Simulation summary

- a single Mg adatom on Ti(0001): DFT-PBEsol (remark: the program warned about an electronic state) closest Ti separation at the diffusion saddle point (lowest-barrier hop) 2.72 Å, hTS of the easiest hop (zero at the clean surface's outermost atom) 2.24 Å, unsigned Hirshfeld spin moment of the adatom in the transition state for the easiest hop 0.00 Bohr magnetons